[PBEsol ΔSCF on r2SCAN+rVV10 geometries] SiO2(101) (α-cristobalite, single SiOH: 4.9 nm⁻²), C atom (in C8H19HfN2; bonded to H, N, C and Hf) of the adsorbed product of the step O-Hf(NEt2)3* → O-Hf(NEt2)(NEtCHMe)* + HNEt2 (earlier: Hf(NEt2)4 binds at O-H and loses NEt2 as HNEt2), coverage 0.61 per nm² (remark: its lab check passed, but had no case like this; the product may have lower forms): BE(C 1s) relative to E_vac of the surface prior to adsorption (single-line experimental calibration) = 288.94 eV